Formula & Symmetry & Case & Method & Remark & Defect formation energy [eV] \\
\hline
tetragonal SnO & - & neutral H interstitial (H_i), Sn-rich limit, 32-atom supercell & PBE+D3(BJ) & - & 1.22 \\
rhombohedral Au1 Cr1 S2 & No. 166 & neutral O interstitial (O_i), 28-site supercell, all Δμ = 0 relative to the elemental phases & DFT-r2SCAN & doubtful: it includes the strain energy of another functional's geometry & 1.04 \\
In4Ga3AlN8 & P-4 & neutral Ga vacancy (site 2 of 2), 32-atom cell, from the pure elements & DFT-r2SCAN & doubtful: it includes the strain energy of another functional's geometry & 7.28 \\
trigonal Ga2 La3 Mg3 Tl1 & No. 143 & neutral Ga on the Mg site (Ga_Mg), 27-site supercell, all Δμ = 0 relative to the elemental phases & PET-OMat-S (machine-learned potential) & - & -0.21 \\
trigonal Cd1 I1 Mg1 P1 & No. 156 & neutral P monovacancy (V_P), -1% biaxial strain in the (0001) plane of the ordered structure, 36-atom supercell, referenced to the pure elements & DFT-r2SCAN & doubtful: it includes the strain energy of another functional's geometry & 2.07 \\
hexagonal ordered Hf0.5Zr0.5N & No. 187 & neutral Hf monovacancy (V_Hf), 36-site supercell, all Δμ = 0 relative to the elemental phases & DFT-PBEsol & doubtful: it includes the strain energy of another functional's geometry & 4.56 \\
ZrSi2 & Cmcm & neutral Zr vacancy, 54-atom cell, Si-rich & DFT (LDA) & doubtful: it includes the strain energy of another functional's geometry & 1.91 \\
trigonal Mo1 S2 Se2 V1 & No. 156 & neutral H interstitial (H_i), 24-site supercell, all Δμ = 0 relative to the elemental phases & PBE+D3(BJ) & - & -0.09 \\